1. ThRuSn (space group Pnma), (101) surface: RPBE RPBE molecular adsorption energy of N2 -0.47 eV
2. LaNiGa2 (space group Cmcm), (010) surface: RPBE RPBE molecular adsorption energy of N2 -0.60 eV
3. (0001) ZrV2Ru5Ge2 surface (space group R-3m, #166): RPBE RPBE molecular adsorption energy of N2 -1.22 eV
4. (101) LuOsSi surface (space group Pnma, #62): RPBE RPBE molecular adsorption energy of N2 -0.83 eV